First-principles data

LaYScAlO6 (space group R3) (-1% uniaxial strain along [11-20]) was studied in r2SCAN meta-GGA, where its cell parameter along the c axis equals 13.66 Å, its ρ_calc equals 5.315 g/cc, its mean nearest-neighbour distance equals 2.017 Å, its minimum distance from La to its nearest neighbors equals 2.302 Å, its d_max from La to its first coordination shell equals 2.316 Å and its mean ε_trans equals 0.301 %.

Within DFT (PBEsol), MnRhNiAl intermetallic (space group No. 47) is found to have a bulk modulus B of 191 GPa.